First-principles data

Crystal  Space group  System  Theory  Remark  Result
monoclinic hafnium oxide  P21/c  (F(O) + La(Hf)) complex, charge +1, spin 1/2, on the O site with 3 Hf at a mean 2.08 Å, about C1 symmetry, nucleus: F with 2 Hf at 2.08 to 2.23 Å and 1 La at 2.32 Å, part of the defect, 3.11 Å from the atom with the most spin  r2SCAN on HSE06 geometries  in a test radical the isotropic part was over 25% off the all-electron value  isotropic ¹⁹F hyperfine coupling a -0.19 MHz; axial ¹⁹F hyperfine coupling b (A∥ = a + 2b) 1.06 MHz
α-quartz SiO2(10-10) with 7.6 vicinal silanols per nm²  -  surface O atom (bonded to Si; accepting an H bond from N, accepting an H bond from O; 0.4 Å below the adsorbate-free surface's top heavy atom) beside reacted HNMe2 (turned into C2H8N (with H from the slab, with no bond to the surface)), coverage 0.76 per nm²  HSE06 ΔSCF on r2SCAN+rVV10 geometries  its lab check passed, but had no case like this; other products may be lower  core-level O 1s binding energy (from the vacuum level of the adsorbate-free surface, calibrated to one measured line) 536.18 eV; core-level O 1s binding-energy shift (relative to the substrate's own line) -1.91 eV
a-Ga-Zn-O (cation ratio Ga:Zn = 1:1)  -  O atom (bonded to 1 Ga and 2 Zn; 2.92 Å from the defect) at an O vacancy holding one H (charge +1; as H on metal; the missing O was bonded to 2 Ga and 1 Zn; nearest metals Zn at 1.9 Å, Ga at 2.0 Å, Ga at 3.1 Å, Zn at 3.3 Å and Zn at 3.5 Å)  r²SCAN  not checked against measurements; a learned potential made the glass; without the cell's charged background, about 0.2 eV higher per unit of positive charge; with the core hole its sign may differ  initial-state O 1s binding-energy shift (relative to its element's mean in the defect-free film) -0.46 eV; initial-state O 1s binding-energy shift (relative to the same atom without the defect) 0.18 eV
amorphous Ga-Zn oxide (Ga:Zn = 1:5)  -  11 O atoms (those within 4 Å of the defect) at an O vacancy holding one H (charge +1; as H on metal; the missing O was bonded to 1 Ga and 3 Zn; nearest metals Ga at 1.8 Å, Zn at 2.0 Å, Zn at 2.5 Å, Zn at 2.7 Å and Ga at 3.2 Å)  r²SCAN  not checked against measurements; a learned potential made the glass; without the cell's charged background, about 0.2 eV higher per unit of positive charge  mean initial-state O 1s binding-energy shift (relative to the same atoms without the defect) 0.15 eV
β-Si3N4(10-10) surface with 4.5 NH2 groups and 4.5 NH groups per nm²  -  etch step (*N)2SiF2 + HF(g) + H2O(g) → (*N)SiF3 + *NH + H2O(g) (HF breaking the Si-N back bond, with H2O as the proton's relay; once the site has reacted with 1 HF), in-plane cell area of 1.32 nm²  rev-vdW-DF2//r2SCAN+rVV10  not checked against measurements  co-adsorption energy of both molecules before reaction (negative if bound) -1.44 eV; reaction energy (from the separated reactants to the separated products) -0.95 eV; reaction energy (from the separated reactants to the adsorbed products, before desorption) -1.54 eV; desorption energy of the gaseous product 0.59 eV
SiH2Cl2* dissociation to SiH2Cl* and Cl* on the Co/Si-terminated CoSi(100) surface at a preadsorbed PF3 coverage of 4.3 nm⁻²  -  A = 1.17 nm²  harmonic transition-state theory on optB88-vdW//rev-vdW-DF2  the same calculation in rev-vdW-DF2 missed its lab check on clean surfaces' barriers; the barrier may be too low, as DFT didn't follow the whole path  log10 of the forward rate constant in s⁻¹ (200 °C) 4.0; log10 of the forward rate constant in s⁻¹ (300 °C) 5.5; log10 of the forward rate constant in s⁻¹ (400 °C) 6.6; log10 of the backward rate constant in s⁻¹ (300 °C, per site at unit coverages) 1.9; log10 of the reaction probability per collision from the gas (300 °C, if the layer doesn't block it) -4.2
AuAl2  Fm-3m  free-standing 1.1 nm thick (100) film, 7 atomic layers, both faces Al-terminated  r²SCAN  this method missed its lab check on elements' work functions  work function 4.38 eV
silver  Fm-3m  In solute substituting for Ag at the edge dislocation with Burgers vector 1/2⟨110⟩, Burgers vector b = 1/2⟨110⟩, ξ = ⟨112⟩, glide on (111), linear defect density of 1 per 9.9 Å  RPBE on PBEsol geometries  the same calculation in r2SCAN missed its lab check  binding energy to the dislocation (positive if they attract) 0.11 eV
inward hopping of O at the Pt (111) facet  -  weakest-bound of 5 O adatoms per supercell (10.6 atoms/nm²), from its preferred subsurface site in the top 2.15 Å to its preferred site 2.15 to 4.3 Å below the surface, others still adsorbed  rev-vdW-DF2 + harmonic transition-state theory  not checked against measurements; the layer reconstructs the surface, and other reconstructions may be lower; the saddle leads to a state with a displaced host atom  log10 of the rate constant in s⁻¹ (200 °C) 4.0; log10 of the rate constant in s⁻¹ (300 °C) 5.6; log10 of the rate constant in s⁻¹ (400 °C) 6.7
InGaZnO4  -  recoiling O atom, layered, Ga/Zn-ordered structure, axes b < a < c, bonded to 2 Ga and 2 Zn, 182-atom cell at 0 K, kicked about 3° off the line of one of its bonds, towards that neighbour, 3° from pointing at a bonded neighbour, 82° from the c axis, on a line that passes 0.1 Å from the Ga atom 1.9 Å ahead, one trajectory after a recoil of 35.7 eV  RPBE on r2SCAN geometries  not checked against measurements  energy stored in the relaxed damage 5.70 eV
the reaction SiH3CH3* → SiH2CH3* + H* on Si-terminated C54-TiSi2(111) precovered with 17.6 Ti per nm²  -  1.36 nm² cell  harmonic transition-state theory on optB88-vdW//rev-vdW-DF2  the same calculation in rev-vdW-DF2 missed its lab check on clean surfaces' barriers; the program warned about an electronic state  log10 of the reaction probability per collision from the gas (300 °C) 0.0
reactant complex of the gas-phase ligand exchange Rh(MeCp)(chd) + AlCl3 → Rh(chd)Cl + Al(MeCp)Cl2  -  singlet; chd: 1,3-cyclohexadiene  PW6B95-D3(BJ)//ωB97X-D3(BJ)  not checked against measurements  enthalpy at 298 K relative to the separated reactants -81.4 kJ/mol
sapphire (alumina)  -  (C(Al) + V(Al)) complex, charge +3, spin 5/2, about C1 symmetry, nucleus: C with 3 O at 1.28 to 1.29 Å, part of the defect, 6.87 Å from the atom with the most spin  PBEsol on HSE06 geometries  -  isotropic ¹³C hyperfine coupling a -0.06 MHz; axial ¹³C hyperfine coupling b (A∥ = a + 2b) 0.16 MHz; net spin on the atom (in its Voronoi cell) 0.000 electrons
PtAl2  Fm-3m  Sb on Pt's site  PBEsol on r2SCAN geometries  not checked against measurements  solution energy (against bulk Sb and bulk Pt) 2.36 eV
adsorbate-free Cu(111)  -  C atom (bonded to 3 H and Al) of intact adsorbed AlMeCl2, adsorbate coverage of 1.14 per nm²  r2SCAN ΔSCF on r2SCAN+rVV10 geometries  its lab check passed, but had no case like this  core-level C 1s binding energy (from the Fermi level, calibrated to one measured line) 283.01 eV
CO on Si(111) terminated by one F atom per surface Si atom  -  non-dissociative adsorption, θ = 0.87 nm⁻²  r2SCAN+rVV10  an idealized termination  net Bader charge on the adsorbate 0.00 e; vacuum level shift on adsorption 0.01 eV
interstitial oxygen in amorphous indium gallium zinc oxide (In:Ga:Zn = 4:2:3)  -  site hosting a peroxo group at defect charge 0, one O having Zn and In neighbors at 1.91 and 2.18 Å respectively, its partner three In at 2.22, 2.28 and 2.31 Å  HSE  a learned potential made the glass; not checked against measurements, and a related check on crystals missed; a single hole may be bound too weakly; one site in one model; a lower form of another sort isn't counted  transition level below conduction band (0/-1) 0.75 eV; transition level below conduction band (-1/-2) 1.41 eV; transition level above valence band (0/-1) 1.39 eV; transition level above valence band (-1/-2) 0.72 eV
tantalum carbide  Fm-3m  point defect I(i), most stable configuration, I on the site of a displaced C atom, 6 Ta and 12 C neighboring I, host C left off lattice positions, relative to I2 gas  PBEsol on rescaled r2SCAN geometries  not checked against measurements; the small cell strains the interstitial, raising its energy  solution energy (without zero-point energy) 13.79 eV; solution energy (with zero-point energy from r2SCAN) 13.82 eV
interphase-boundary diffusion of H along coincidence-matched Cu(111)/Ta-terminated WC-prototype TaN(0001)  -  lattices matched 4:3 by surface cells, in-plane rotation 30°, TaN lattice strained to fit by -0.6% and -0.6%  RPBE  the same calculation in r2SCAN missed its lab check; an idealized interface  activation energy including any defect formation (along [-101]) 0.43 eV; activation energy including any defect formation (along [1-21]) 0.43 eV; activation energy in the easiest direction minus the bulk's 0.12 eV; activation energy in the easiest direction minus the bulk's, plus the segregation energy -0.54 eV
amorphous In-Ga-Zn oxide (In:Ga:Zn = 3:2:1)  -  In atom (bonded to 5 O at 2.10 to 2.39 Å), defect-free, quenched sample 8  r²SCAN  such values missed their lab check, which had only other elements; a learned potential made the glass  quadrupole coupling C_Q of ¹¹⁵In 160 MHz; field-gradient asymmetry η 0.26
CH2CHCH2 on PtSi(011) (axes b < a < c), Si termination, precovered with 15.8 Si per nm²  -  A = 1.58 nm²  rev-vdW-DF2  the surface itself rearranges; the search may have missed a lower arrangement of the layer  shortest bond from adsorbate C to surface Si 1.92 Å; longest C-H bond length within the adsorbate 1.11 Å; C-C bond length within the adsorbate 1.54 Å
reaction Si3H8* → SiH3SiH2* + SiH3* on Ni-terminated δ-Ni2Si(100) (axes b < a < c) precovered with 5.7 CO per nm²  -  A = 1.05 nm²  harmonic transition-state theory on RPBE//rev-vdW-DF2  the layer rearranges into a higher form than its reference, and a lower one may exist; it may split as it lands; the barrier may be too high, as the path starts above the reactants' lowest state  log10 of the forward rate constant in s⁻¹ (200 °C) -3.3; log10 of the forward rate constant in s⁻¹ (300 °C) -0.7; log10 of the forward rate constant in s⁻¹ (400 °C) 1.1
aqueous cleavage of the Si-O bond of Si(OH)3-OC2H5 (a cluster model of deposited SiO2) by H3PO4  -  microsolvated by 3 extra waters, 1 mol/L etchant, associative route, not the most favorable path found  ωB97M-V/SMD//B3LYP-D4  this method missed its lab check  Gibbs energy barrier at 25 °C (largest rise from the reactants or any minimum reached first) 65.7 kJ/mol
W_Ni substitutional defect at the coincidence interface between NiAl(110) and O-terminated SiO2(0001) (α-quartz)  -  on the most open Ni position, 1 solute per 1.74 nm², 15:8 surface-cell ratio, 30° in-plane rotation, SiO2 under 2.9% and 0.8% strain  r²SCAN  not checked against measurements; an idealized interface, with no sites tried inside the SiO2; the partner has distorted  segregation energy from a substitutional site in bulk NiAl (negative if bound) 0.12 eV
the reaction HCOOH* → HCOO* + H* on Mo(110) precovered with 6.2 O per nm²  -  1.12 nm² cell  rev-vdW-DF2  this method missed its lab check on clean surfaces' barriers; the barrier may be too high, as the path starts above the reactants' lowest state  activation barrier from the adsorbed reactant 0.63 eV
HF2⁻-mediated Zr–O bond cleavage in the ZrF3-OSi(OH)3 cluster model of zirconium silicate in aqueous solution  -  extra explicit waters: 3, etchant: 1 M, path: new group binds to the metal first  LC-ωPBE-D3(BJ)/SMD//B3LYP-D4  this method missed its lab check; includes the metal's uptake of water; the metal may hold too few waters; forms with a further bridge, which can be much lower, were left out  Gibbs energy of the fourth transition state relative to the separated reactants (Zr-O breaks, 25 °C) -78.8 kJ/mol; Gibbs energy of the product complex relative to the separated reactants (25 °C) -118.2 kJ/mol
Zn-site-doped InGaZnO4 (R3m, W/(W + Zn) = 6.25 at.%, N_W = 7.7×10²⁰ cm⁻³)  -  separate Ga and Zn layers, neutral dopants (periodic supercell), pristine r2SCAN lattice, site symmetry 3m, spin-orbit coupling excluded  TASK on r2SCAN geometries  not checked against measurements  mean energy of the lowest minority-spin W d level in the conduction band (above the valence band edge) 5.05 eV; bottom of the lowest minority-spin W d level in the conduction band (above the valence band edge) 4.98 eV; top of the lowest minority-spin W d level in the conduction band (above the valence band edge) 5.11 eV; filling of the lowest minority-spin W d level in the conduction band 0.0 %; share on W of the lowest minority-spin W d level in the conduction band 68 %
outward hopping of N at the Al termination of Al3Ta(110)  -  N areal density 1.4 nm⁻², from the energetically preferred site 2.15–5 Å below the surface to that in the top 2.15 Å  rev-vdW-DF2  not checked against measurements  overall barrier (without zero-point energy) 1.06 eV; zero-point correction to the barrier -0.01 eV; rate prefactor (300 °C) 7.2e+12 s⁻¹
In-Ga-Zn oxide (amorphous, 1:4:1 metal atomic ratio)  -  Ga atom (neighbours O at 1.86, 1.86, 1.96, 1.97 and 1.99 Å; nearest metal Zn at 2.87 Å; 3.83 Å from the defect) at an O vacancy (charge +2; the missing O was bonded to 2 Ga and 1 Zn; nearest metals Ga at 2.2 Å, Zn at 2.5 Å, Ga at 2.9 Å, Ga at 3.0 Å and Ga at 3.2 Å)  LAK ΔSCF on r2SCAN geometries  not checked against measurements; a learned potential made the glass; includes a lasting rearrangement of the glass; without the cell's charged background, about 0.2 eV higher per unit of positive charge  core-level Ga 2p binding-energy shift (relative to its element's mean in the defect-free film) -0.67 eV
a-In-Zn-O (cation ratio In:Zn = 5:1)  -  O atom (bonded to 1 In and 2 Zn at 1.92 to 2.04 Å), defect-free, melt-quenched sample 7  HSE06 on r2SCAN geometries  such values missed their lab check; a learned potential made the glass  quadrupole coupling C_Q of ¹⁷O -3.07 MHz
reaction Si3H8* → SiH3SiH2* + SiH3* on Si-terminated CoSi2(111) precovered with 3.4 (EtCp) per nm²  -  A = 1.49 nm²  harmonic transition-state theory on RPBE//rev-vdW-DF2  the layer has a lower arrangement that the search missed; only an estimate, as no saddle converged; the reactant is unbound in this method, so this means little  log10 of the forward rate constant in s⁻¹ (200 °C) -21.1; log10 of the forward rate constant in s⁻¹ (300 °C) -15.0; log10 of the forward rate constant in s⁻¹ (400 °C) -10.7
cubic diamond (carbon)  -  (Be(C) + V(C)) complex, charge +1, spin 1/2, about Cs symmetry, nucleus: Be with 6 C at 1.95 to 2.07 Å, part of the defect, 2.03 Å from the atom with the most spin  HSE  may not be the lowest state of this charge  principal ⁹Be hyperfine value (smallest in size) -2.00 MHz; principal ⁹Be hyperfine value (middle in size) 6.80 MHz; principal ⁹Be hyperfine value (largest in size) 8.18 MHz